Simulation summary

According to DD-RSH-CAM, Au on Ta's site in ferroelectric LiTaO3 (R3c) has a d_min(Au–O), q = -2 of 1.97 Å, a gold displacement from the lattice site in the -2 charge state of 0.07 Å, a d_min(Au–O), q = -3 of 2.11 Å, a gold displacement from the lattice site in the -3 charge state of 0.02 Å, a d_min(Au–O), q = -4 of 2.01 Å and a gold displacement from the lattice site in the -4 charge state of 0.96 Å.
According to DFT-HSE06, Au on Zn's site in MgZnO2 (Pmc21) (an ordered alloy) has a d_min(Au–O), q = -1 of 2.04 Å and a gold displacement from the lattice site in the -1 charge state of 0.70 Å.
According to DD-RSH-CAM, an Au atom occupying a Nb lattice site in B-diniobium pentoxide (C2/c) has a d_min(Au–O), q = 0 of 1.94 Å, a gold displacement from the lattice site in the 0 charge state of 0.22 Å, a d_min(Au–O), q = -2 of 1.95 Å, a gold displacement from the lattice site in the -2 charge state of 0.20 Å, a d_min(Au–O), q = -3 of 2.06 Å and a gold displacement from the lattice site in the -3 charge state of 0.13 Å.